First-principles data

tetragonal ordered Cd0.5Hg0.5Te in P-4m2, No. 115
functional: r2SCAN+D3(BJ)
remark: doubtful: it includes the strain energy of another functional's geometry
ΔH_mix relative to CdTe (F-43m) and HgTe (F-43m): 4.931 meV atom⁻¹